Calculated properties

Compound; System; Functional; Remark; Result
O vacancy with 2 added H near the a-SiO2/a-InGaZnO4 interface (model 2); 1.8 Å into the amorphous SiO2 from interface 2; hybrid DFT (HSE06); "one site in one model; a metastable level; this method missed its lab check"; (+1/0) charge transition level above the VBM of amorphous InGaZnO4 1.56 eV
near-interface oxygen vacancy in a-Al2O3/a-InGaZnO4; 6.6 Å into the amorphous InGaZnO4 from interface 2; TASK; "one site in one model; the glass itself may hold the carrier; includes a wider rearrangement of the stack; a lower structure may be missing; the same calculation in HSE06 missed its lab check"; (+2/0) charge transition level above the VBM of amorphous InGaZnO4 1.94 eV
oxygen vacancy with incorporated hydrogen near the interface between amorphous HfO2 and the amorphous InGaZnO4 beneath it; 5.7 Å into the amorphous HfO2 from interface 1; TASK; "one site in one model; one charge is only metastable; the passivant doesn't stay bonded at the defect; includes a wider rearrangement of the stack; the same calculation in HSE06 missed its lab check"; "(+3/+2) charge transition level above the VBM of amorphous InGaZnO4 5.00 eV; (+3/+1) charge transition level above the VBM of amorphous InGaZnO4 2.65 eV"